BaAgGa$_3$(100) surface (I4mm, no. 107), 9.0 Å film; DFT (r2SCAN); surface energy 0.75 J/m2
TiAgZnIn(110) surface (P4mm, no. 99), 6.3 Å film; HSEsol (remark: doubtful: it includes the strain energy of another functional's geometry); surface energy 1.41 J/m2
La$_2$GeS$_5$(100) surface (Pbam, no. 55), 11.6 Å film; DFT (PBEsol); surface energy 0.57 J/m2
Sc$_2$TiNbGe$_2$(001) surface (P-4m2, no. 115), 22.0 Å film; DFT (PBEsol); surface energy 1.07 J/m2
Rh$_4$PtAl$_5$(110) surface (P4/mmm, no. 123), 4.2 Å film; DFT (PBEsol); surface energy 2.07 J/m2
PdAuAg$_4$(100) surface (C2/m, no. 12), 17.0 Å film; PET-OMat-S (machine-learned potential); surface energy 0.90 J/m2
Ca$_2$Cu$_3$Ga(10-10) surface (P6$_3$/mmc, no. 194), 4.6 Å film; HISS (remark: doubtful: it includes the strain energy of another functional's geometry); surface energy 0.70 J/m2
ScHfN2 (R-3m), (11-20) surface, 9.5 Å film; DFT (r2SCAN); surface energy 3.15 J/m2